DFT results

We ran DD-PBE0 on interstitial H in loosely packed, low-density amorphous InGaZnO4 (5.24 g/cm³) (simulation cell of 168 atoms, sample ID 2) (remark: a learned potential made the glass; not checked against measurements) and found that its thermodynamic transition level (+1/-1) below E_C (most favorable site per charge state, only hydride configurations at q = -1) is -0.21 eV and its thermodynamic (+1/-1) level measured downwards from the conduction band minimum, with the site optimized separately for each charge state is 0.11 eV.